First-principles data

Formula  Symmetry  Method  Average of the 12 shortest interatomic distances from the Fe site [angstrom]
Al2 Fe6 Ga3 In1  Cm  PBEsol  2.621
Fe7 Pd3  C2/m  PBEsol  2.607
Cu2 Fe1 Ni4  C2/m  r2SCAN  2.495